With r2SCAN+rVV10, we obtain for intermetallic Ag₈Au [I4/mmm] a formation energy of 0.0 eV per atom.
Calculations on BaCuTeF [P4/nmm] with r2SCAN+rVV10 yield a formation energy of -2.2 eV per atom.
Calculations on CdZn7Ni8O16 [R-3m] with r2SCAN+U yield a formation energy of -1.4 eV per atom.
Calculations on Na₂Y₂B₂TeO₁₀ [P2₁/c] with r2SCAN meta-GGA yield a formation energy of -2.6 eV per atom.
With r2SCAN meta-GGA, we obtain for LaAuGe [P63mc] a formation energy of -1.0 eV per atom.
When Mg3(PO4)2 (P21/c) is measured, the formation enthalpy is -3745.1 kJ/mol (powder, 298.15 K, weighted average of calorimetric and third-law values, calorimetry and equilibrium data). With r2SCAN meta-GGA, we obtain for Mg₃(PO₄)₂ [R-3m] a formation energy of -2.8 eV per atom.
With r2SCAN+D4, we obtain for Hf₂AsTe₂ [R-3m] a formation energy of -1.1 eV per atom.
Calculations on the titanium lead carbide Ti₃PbC₂ [P6₃/mmc] (spin-unpolarized) with r2SCAN meta-GGA yield a formation energy of -0.8 eV per atom.
Calculations on Rb₂SeS [P31m] with r2SCAN+rVV10 yield a formation energy of -1.1 eV per atom.
With r2SCANh, we obtain for Sr₁₆InRh₇Ta₈O₄₈ [I4/m] a formation energy of -2.8 eV per atom.
With r2SCANh, we obtain for NaCu₁₅Ga₁₆Te₁₆S₁₆ [P1] a formation energy of -0.6 eV per atom.
With r2SCAN meta-GGA, we obtain for the aluminum zirconium nitride AlZr₇N₈ [Fm-3m] a formation energy of -1.8 eV per atom.